DFT results

Co2ZnIn5 in P42/m by r2SCAN -> average QTAIM atomic volume of Co 14.5 Å³, average QTAIM atomic volume of Zn 16.6 Å³, average QTAIM atomic volume of In 22.2 Å³
rhombohedral La2Au17 in No. 166 by r2SCAN -> average QTAIM atomic volume of La 21.8 Å³, average QTAIM atomic volume of Au 19.6 Å³
hexagonal SrAuAl in No. 194 by r2SCAN -> average QTAIM atomic volume of Sr 20.0 Å³, average QTAIM atomic volume of Au 40.7 Å³, average QTAIM atomic volume of Al 17.5 Å³
RbAgThSe3 in Cmcm by r2SCAN+rVV10 -> average QTAIM atomic volume of Rb 27.9 Å³, average QTAIM atomic volume of Ag 21.2 Å³, average QTAIM atomic volume of Th 21.7 Å³, average QTAIM atomic volume of Se 35.3 Å³